DFT results

r²SCAN predicts that LaMgCu2 in P63/mmc has a bulk modulus of 59 GPa.
r²SCAN+DMFT at 600 K with a fixed double counting, paramagnetic predicts that antiperovskite Ti3AlN has a paramagnet's gap by DMFT of 0.0 eV and a mass enhancement by DMFT of 1.21.